Formula, Space group, System, Theory, Result
In12V3ReO28, Imm2, -, r2SCANh, density 6.81 g/cm3
NaGdSe2, R-3m, -, r²SCAN, density 5.37 g/cm3; formation energy with respect to competing phases -143 meV atom⁻¹; cohesive energy per atom 4.50 eV atom⁻¹
Ta6Nb, R-3, (10-10) slab, r²SCAN, surface energy per unit area 2.71 J/m2
GdCo2Ni2B, Cmm2, (1 3 2) slab, r²SCAN, surface energy per unit area 2.02 J/m2